Simulation summary

Calculations on ZnAl2Se2S2 [C2, No. 5] with r²SCAN yield a modulus of rigidity (G) of 29 GPa and a Young's modulus E of 73 GPa.
In the lab, Ca3N2 (Ia-3) shows a formation enthalpy of -439.6 kJ/mol (298 K). Calculations on anti-bixbyite tricalcium dinitride with r²SCAN yield an E_f of -0.96 eV/atom.
Calculations on Ba5Cr5O14 [P-3m1, No. 164] (face: (0 0 1)) with r²SCAN yield a γ_(001) for the most stable termination of 0.52 J m⁻² and a work function Φ of the (001) surface (lowest-energy termination) of 1.79 eV.
With r²SCAN, we obtain for the (301) surface of Sr2IrSi [Pnma] a surface energy per unit area of 0.63 J m⁻².
With r2SCAN+U, we obtain for MgFeCrO4 [P4122, No. 91] a mass per unit volume of 4.51 g/cm3 and a decomposition energy ΔEd (compound minus competing phases) of -2 meV/atom.
With r²SCAN, we obtain for Sc8Ni2Ru [C2/m] a V/N of 19.6 Å³ per atom.
With r²SCAN, we obtain for ZrMnRh2 [P4/mmm, No. 123] a mass per unit volume of 9.26 g/cm3, a decomposition energy ΔEd (compound minus competing phases) of -77 meV/atom, an energy of cohesion of 5.72 eV/atom and a total DOS at the Fermi energy of 0.27 per eV per atom.
With r2SCAN+U, we obtain for the (01-12) surface of Ba2MnTiO6 [R-3m, No. 166] (on: cation) (remark: with the H2O split) an energy change upon H2O adsorption on a metal or metalloid ion of -1.64 eV and an E_ads(H2O) − E_ads(NH3) on a metal or metalloid ion of -0.57 eV.
With r²SCAN, we obtain for Mg2TaIr3 [P-3m1, No. 164] a bulk modulus B0 of 211 GPa.
With HSE, we obtain for Nd2O2(O2) [C2/m] (remark: 4f moments left out) a net spin moment of 0.00 μB per atom.
Calculations on LTON (LaTiO2N) [I212121, No. 24] with an optimally tuned hybrid (PBE-based, with a spin-orbit correction) yield a computed band gap indirectness (E_dir − Eg) from the optimally tuned hybrid of 0.04 eV.
Calculations on the (312) surface of Ti6PtSb [Pm-3, No. 200] with GGA-PBEsol yield a surface energy per unit area of 2.16 J m⁻².
With r2SCAN+rVV10, we obtain for Li2Mg3Cl8 [C2/m, No. 12] a V/N of 20.7 Å³ per atom.
With PBE0, we obtain for Ag8Pt(BC4N4)7(CN)4 [Cm, No. 8] a computed bandgap energy of 1.87 eV.
Calculations on La2Ag5Al5 [Pmmm, No. 47] with r²SCAN yield a mass per unit volume of 6.59 g/cm3, a decomposition energy ΔEd (compound minus competing phases) of -8 meV/atom, an energy of cohesion of 3.74 eV/atom and a total DOS at the Fermi energy of 0.32 per eV per atom.
Calculations on V2P5O16 [P2/c, No. 13] with r²SCAN yield a mass per unit volume of 2.67 g/cm3, a decomposition energy ΔEd (compound minus competing phases) of -3 meV/atom, an energy of cohesion of 5.53 eV/atom and a total DOS at the Fermi energy of 0.18 per eV per atom.